DFT results

With HSE, we obtain for AuGaO<sub>2</sub> (gold gallium oxide) [R-3m, #166] a calculated bandgap energy of 1.06 eV.

Calculations on thallium oxychloride (TlOCl) [P4/nmm, #129] with r²SCAN+rVV10 yield a crystallographic density D<sub>x</sub> of 8.37 g/cm3, an energy above the convex hull of competing phases of 71 meV per atom, a cohesive energy of 2.99 eV per atom and a Fermi-level density of states of 0.07 per eV per atom.

Calculations on Sm<sub>2</sub>(CN<sub>2</sub>)<sub>3</sub> [C2/m, #12] with r²SCAN yield a mean atomic volume of 13.6 Å3/atom.

Measurements on HfO2 (phase not stated) find a smallest direct gap of 5.9 eV and a density of 10.2 g/cm³. With PBE0, we obtain for o-hafnium oxide [Pca2<sub>1</sub>, #29] a calculated lowest direct bandgap of 7.12 eV, a crystallographic density D<sub>x</sub> of 10.46 g/cm3 and an energy above the convex hull of competing phases of 23 meV per atom.

Calculations on ScIr<sub>3</sub>B<sub>2</sub> (scandium iridium boride) [P6/mmm, #191] with r²SCAN (remark: the magnetic order is undecided) yield a max. atomic moment of 0.25 Bohr magnetons, a magnetization of 0.00 T, an unsigned degree of spin polarisation at E<sub>F</sub> of 0.0 % and an energy by which FM order is favored over the best competing order of -1 meV per magnetic atom.

Calculations on K2Ta3I9 [C2/m] with rev-vdW-DF2 yield a crystallographic density D<sub>x</sub> of 5.84 g/cm3 and an energy above the convex hull of competing phases of 24 meV per atom.

Calculations on La<sub>6</sub>Sn<sub>2</sub>C (lanthanum tin carbide) [Fm-3m, #225] with the learned potential PET-MAD, at its own relaxed structure and not DFT's yield a volume after relaxation with a machine learning potential of 29.88 Å3/atom, an E<sub>f</sub> (MLIP energies, MLIP-relaxed geometries) of -0.548 eV per atom and an energy relative to competing phases from a machine-learning potential at its own optimized geometries of 26 meV per atom.

Calculations on Ca<sub>2</sub>BC<sub>2</sub> [I4/mmm, #139] with GGA-PBE yield a calculated bandgap energy of 0.00 eV.

With r²SCAN, we obtain for the Li-Mg-Cu-Al compound Li<sub>3</sub>Mg<sub>2</sub>Cu<sub>2</sub>Al [I-4m2, #119] a formation enthalpy of -0.03 eV per atom.

Calculations on ZrCo<sub>3</sub>B<sub>2</sub> (zirconium cobalt boride) [P6/mmm, #191] with GGA-PBE yield a formation enthalpy of -0.57 eV per atom.

Calculations on SrPbMoO5 [C2/m] with r²SCAN yield a mean atomic volume of 17.1 Å3/atom.

Calculations on lutetium cobaltite perovskite [Pnma, #62] with PBEsol, harmonic yield a lowest zone-centre optic phonon wavenumber calculated with PBEsol (negative when imaginary) of 82 1/cm, a GGA-PBEsol frequency of the top Gamma-point phonon excluding the LO shift of 610 1/cm, a min ω<sub>ph</sub>(q) over cell-doubling q (PBEsol, < 0 if imaginary) of 63 1/cm, a largest imaginary phonon frequency from PBEsol (shown as negative, 0 if none) of 0 1/cm, an upper edge of the PBEsol phonon spectrum of 617 1/cm and an average phonon frequency (PBEsol) of 362 1/cm.

As measured, AgCuSe (eucairite, orthorhombic) has a density of 7.887 g/cm³ (298 K, X-ray density). With r²SCAN+rVV10, we obtain for copper silver selenide (AgCuSe) [Cmcm, #63] a crystallographic density D<sub>x</sub> of 7.17 g/cm3, an energy above the convex hull of competing phases of 61 meV per atom and a cohesive energy of 3.42 eV per atom.

With GGA-PBE, we obtain for SmPt2O4 [I41/a] (remark: 4f moments left out) a net spin moment of 0.00 μB per atom.

Calculations on Li4Fe3O7 [C2] with r²SCAN+U yield a net spin moment of 0.00 μB per atom.

With r²SCAN, from the elastic constants, we obtain for NaEuCu<sub>2</sub>F<sub>8</sub> (sodium europium copper fluoride) [I422, #97] a longitudinal elastic wave velocity of the polycrystalline aggregate of 4.75 km s⁻¹, a shear-wave speed in the polycrystal of 2.53 km s⁻¹ and a Θ<sub>D</sub> (elastic) of 360 K.